Simulation summary

Task: estimate the LAK on r2SCAN geometries result for a Ga atom (bonded to 4 O at 1.84 to 1.87 Å) in a-InGaZnO₄ obtained at a quenching rate of 3 K ps⁻¹ (melt-quench model no. 4, without defects) (remark: such values missed their lab check; a learned potential made the glass).
Answer: quadrupole coupling C_Q of ⁷¹Ga 16.7 MHz

Task: estimate the HSE06 on r2SCAN geometries result for a Ga atom (bonded to 5 O at 1.87 to 2.09 Å) in amorphous indium gallium zinc oxide with an atomic ratio of In:Ga:Zn = 1:4:1 (melt-quench model no. 2, without defects) (remark: such values missed their lab check; a learned potential made the glass).
Answer: quadrupole coupling C_Q of ⁷¹Ga 17.6 MHz

Q: What does LAK on r2SCAN geometries give for a Ga atom (bonded to 4 O; 3.72 Å from the defect) at an O vacancy holding two H (charge 0; as two H on metals; the missing O was bonded to 1 In, 1 Ga and 1 Zn; nearest metals Ga at 2.2 Å, Zn at 2.2 Å, In at 2.3 Å, Zn at 3.3 Å and Zn at 3.5 Å) in amorphous indium gallium zinc oxide with an atomic ratio of In:Ga:Zn = 1:3:6 (remark: such values missed their lab check; a learned potential made the glass)?
A: The quadrupole coupling C_Q of ⁷¹Ga is -17.3 MHz.

Task: estimate the LAK on r2SCAN geometries result for a Ga atom (bonded to 4 O; 2.97 Å from the defect) at interstitial H (charge +1; as a hydroxyl; nearest metals Zn at 2.4 Å, In at 2.5 Å, In at 2.7 Å, Ga at 3.0 Å and In at 3.0 Å) in amorphous In-Ga-Zn oxide (In:Ga:Zn = 3:1:2) (remark: such values missed their lab check; a learned potential made the glass).
Answer: quadrupole coupling C_Q of ⁷¹Ga -8.6 MHz

Q: What does LAK on r2SCAN geometries give for a Ga atom (bonded to 5 O at 1.85 to 2.00 Å) in amorphous indium gallium zinc oxide with an atomic ratio of In:Ga:Zn = 3:2:1 (melt-quench model no. 2, without defects) (remark: such values missed their lab check; a learned potential made the glass)?
A: The quadrupole coupling C_Q of ⁷¹Ga is 17.8 MHz.

Q: What does LAK on r2SCAN geometries give for a Ga atom (bonded to 5 O; 3.85 Å from the defect) at an O vacancy holding two H (charge +2; as one H on metal and a hydroxyl; the missing O was bonded to 2 Ga and 2 Zn; nearest metals Ga at 1.8 Å, Zn at 2.6 Å, Zn at 2.9 Å, Ga at 3.0 Å and Zn at 3.1 Å) in a-GaZnO (Ga:Zn = 1:1) (remark: such values missed their lab check; a learned potential made the glass; the sign means little, as η is near 1)?
A: The quadrupole coupling C_Q of ⁷¹Ga is 9.5 MHz.

Task: estimate the HSE06 on r2SCAN geometries result for a Ga atom (bonded to 5 O; 3.56 Å from the defect) at interstitial H (charge -1; as H on metal; nearest metals Ga at 1.6 Å, Zn at 2.1 Å, Zn at 3.0 Å, In at 3.2 Å and Zn at 3.3 Å) in amorphous indium gallium zinc oxide with an atomic ratio of In:Ga:Zn = 1:1:2 (remark: such values missed their lab check; a learned potential made the glass; usually not the lowest form at this charge; includes a lasting rearrangement of the glass).
Answer: quadrupole coupling C_Q of ⁷¹Ga 18.0 MHz

Q: What does HSE06 on r2SCAN geometries give for a Ga atom (bonded to 5 O; 3.37 Å from the defect) at an O vacancy holding one H (charge -1; as H on metal; the missing O was bonded to 1 Ga and 2 Zn; nearest metals Zn at 1.6 Å, Ga at 1.6 Å, Zn at 2.2 Å, Zn at 2.6 Å and In at 3.3 Å) in amorphous In-Ga-Zn oxide (In:Ga:Zn = 2:1:1) (remark: such values missed their lab check; a learned potential made the glass; the structure isn't a minimum in HSE06; it may ionize in a larger cell; metals trap two of the electrons, and in HSE06 such forms are almost never as stable as charge +1)?
A: The quadrupole coupling C_Q of ⁷¹Ga is 14.5 MHz.